First-principles data

compound  method  largest local d moment surviving at long times in the paramagnet [μ_B]  largest instantaneous d-shell moment m_inst [μ_B]  effective mass enhancement
Cu3Au-type Ni3Sn  PBEsol+DMFT  0.089  0.985  1.602